{"compound": "freestanding (111)-oriented brookite (Pbca) TiO2 film 4 cation layers thick", "system": "9.2 x 5.4 x 5.1 Å reference cell for hkl, uncovered surfaces", "method": "LDA on r2SCAN+rVV10 geometries", "remark": "not checked against measurements; these methods wrongly put other TiO2 phases below rutile", "relative energy with respect to the bulk rutile phase (P42/mnm) [meV per cation]": 290.7, "energy of the parent bulk crystal relative to bulk rutile (P42/mnm) [meV per cation]": -31.7}